Computed values

* isolated Hf atom on suspended graphene with a 555-777 reconstructed double vacancy, at the saddle point for penetration through the sheet: r²SCAN+rVV10 (remark: the spin state depends on the k-mesh) Hirshfeld magnetic moment of Hf 0.00 Bohr magnetons, total spin moment of the cell 0 Bohr magnetons